DFT results

the product complex of the gas-phase abstraction NiCl2 + H → NiCl + HCl (doublet) was studied in ωB97X-D3(BJ), where its entropy relative to the separated reactants at 298 K and 1 bar equals -76.2 J/(mol K), its sum of Hirshfeld atomic charges Σq over the fragment from reactant 1 equals -0.17 e and its net spin population on the first reactant fragment equals 1.00.

Within ωB97X-D3(BJ), the pre-reaction complex for the gas-phase abstraction reaction AlF3 + SiCl3 → AlF2 + SiCl3F (doublet spin state) is found to have an entropy relative to the separated reactants at 298 K and 1 bar of -142.9 J/(mol K), an Al···Cl separation in the additional bonding contact between the reactants of 2.38 Å, a MBO of the extra Al–Cl bond between the two reactants of 0.48, a sum of Hirshfeld atomic charges Σq over the fragment from reactant 1 of -0.27 e and a net spin population on the first reactant fragment of 0.05.